indium gallium oxide (amorphous, 2 In per 1 Ga), Ga atom (bonded to 4 O; 1.91 Å from the defect) at an O vacancy holding one H (charge +1; as H on metal; the missing O was bonded to 2 In and 1 Ga; nearest metals Ga at 1.9 Å, In at 2.0 Å, In at 2.1 Å, Ga at 3.4 Å and In at 3.6 Å) | LAK on r2SCAN geometries (remark: such values missed their lab check; a learned potential made the glass) | nuclear quadrupole coupling constant C_Q of ⁷¹Ga: 23.8 MHz
amorphous indium gallium zinc oxide with an atomic ratio of In:Ga:Zn = 1:3:2, Ga atom (bonded to 4 O at 1.80 to 1.92 Å), sample 2, generated by quenching, no defect introduced | r2SCAN (remark: such values missed their lab check; a learned potential made the glass) | nuclear quadrupole coupling constant C_Q of ⁷¹Ga: -19.6 MHz | quadrupolar asymmetry: 0.56
amorphous In-Ga-Zn oxide (In:Ga:Zn = 3:1:2), Ga atom (bonded to 4 O at 1.81 to 1.85 Å), defect-free, quenched sample 4 | r2SCAN with semicore states (remark: such values missed their lab check; a learned potential made the glass) | nuclear quadrupole coupling constant C_Q of ⁷¹Ga: 10.5 MHz
amorphous-phase Ga<sub>2</sub>O<sub>3</sub>, Ga atom (bonded to 5 O; 3.50 Å from the defect) at interstitial H (charge +1; as a hydroxyl; nearest metals Ga at 2.5 Å, Ga at 2.7 Å, Ga at 2.8 Å, Ga at 2.8 Å and Ga at 2.8 Å) | HSE06 on r2SCAN geometries (remark: such values missed their lab check; a learned potential made the glass) | nuclear quadrupole coupling constant C_Q of ⁷¹Ga: 16.5 MHz
amorphous In-Ga oxide (In:Ga = 3:1), Ga atom (bonded to 4 O; 2.78 Å from the defect) at interstitial H (charge -1; as H on metal; nearest metals In at 1.8 Å, In at 2.0 Å, Ga at 2.8 Å, In at 3.0 Å and Ga at 3.1 Å) | r2SCAN (remark: such values missed their lab check; a learned potential made the glass; usually not the lowest form at this charge; the sign means little, as η is near 1) | nuclear quadrupole coupling constant C_Q of ⁷¹Ga: 19.1 MHz | quadrupolar asymmetry: 0.90
low-density amorphous structure of InGaZnO<sub>4</sub> at 5.53 grams per cubic centimetre, Ga atom (bonded to 4 O; 2.85 Å from the defect) at an O vacancy holding two H (charge +2; as one H on metal and a hydroxyl; the missing O was bonded to 2 In and 2 Zn; nearest metals In at 1.9 Å, In at 2.1 Å, Zn at 2.4 Å, Zn at 3.1 Å and Ga at 3.6 Å) | HSE06 on r2SCAN geometries (remark: such values missed their lab check; a learned potential made the glass) | nuclear quadrupole coupling constant C_Q of ⁷¹Ga: -16.3 MHz
amorphous indium gallium zinc oxide with an atomic ratio of In:Ga:Zn = 1:3:6, Ga atom (bonded to 4 O; 3.65 Å from the defect) at interstitial H (charge -1; as a hydroxyl; nearest metals Ga at 2.4 Å, Zn at 2.6 Å, In at 2.7 Å, In at 2.7 Å and Zn at 3.0 Å) | HSE06 on r2SCAN geometries (remark: such values missed their lab check; a learned potential made the glass; metals trap two of the electrons, and in HSE06 such forms are almost never as stable as charge +1) | nuclear quadrupole coupling constant C_Q of ⁷¹Ga: 23.9 MHz
amorphous In-Ga-Zn oxide (In:Ga:Zn = 2:1:3), Ga atom (bonded to 4 O; to 5 O without the defect; 2.57 Å from the defect) at an O vacancy (charge +2; the missing O was bonded to 1 In, 1 Ga and 2 Zn; nearest metals Zn at 2.1 Å, Zn at 2.1 Å, In at 2.4 Å, Ga at 2.6 Å and In at 3.0 Å) | HSE06 on r2SCAN geometries (remark: such values missed their lab check; a learned potential made the glass) | nuclear quadrupole coupling constant C_Q of ⁷¹Ga: 25.6 MHz
gallium zinc oxide (amorphous, 1 Ga per 1 Zn), Ga atom (bonded to 4 O; 3.13 Å from the defect) at interstitial H (charge +1; as a hydroxyl; nearest metals Ga at 2.2 Å, Zn at 2.4 Å, Zn at 2.5 Å, Zn at 2.6 Å and Ga at 2.7 Å) | r2SCAN (remark: such values missed their lab check; a learned potential made the glass) | nuclear quadrupole coupling constant C_Q of ⁷¹Ga: -12.0 MHz | quadrupolar asymmetry: 0.80
amorphous In-Ga oxide (In:Ga = 1:2), Ga atom (bonded to 5 O; 2.61 Å from the defect) at an O vacancy (charge +2; the missing O was bonded to 1 In and 2 Ga; nearest metals Ga at 2.1 Å, In at 2.1 Å, Ga at 2.2 Å, Ga at 2.6 Å and Ga at 3.4 Å) | LAK on r2SCAN geometries (remark: such values missed their lab check; a learned potential made the glass; includes a lasting rearrangement of the glass; the sign means little, as η is near 1) | nuclear quadrupole coupling constant C_Q of ⁷¹Ga: -6.1 MHz
amorphous indium gallium zinc oxide with an atomic ratio of In:Ga:Zn = 2:2:1, Ga atom (bonded to 4 O; 3.60 Å from the defect) at interstitial H (charge -1; as H on metal; nearest metals Ga at 1.6 Å, In at 1.9 Å, Ga at 2.7 Å, Zn at 3.1 Å and Ga at 3.2 Å) | r2SCAN (remark: such values missed their lab check; a learned potential made the glass; usually not the lowest form at this charge) | nuclear quadrupole coupling constant C_Q of ⁷¹Ga: 14.1 MHz | quadrupolar asymmetry: 0.53
gallium zinc oxide (amorphous, 2 Ga per 1 Zn), Ga atom (bonded to 4 O; 3.33 Å from the defect) at an O vacancy holding one H (charge -1; as H on metal; the missing O was bonded to 2 Ga and 1 Zn; nearest metals Ga at 1.3 Å, Ga at 2.0 Å, Zn at 2.1 Å, Ga at 3.1 Å and Ga at 3.3 Å) | r2SCAN (remark: such values missed their lab check; a learned potential made the glass; metals trap two of the electrons, and in HSE06 such forms are almost never as stable as charge +1) | nuclear quadrupole coupling constant C_Q of ⁷¹Ga: -17.5 MHz | quadrupolar asymmetry: 0.71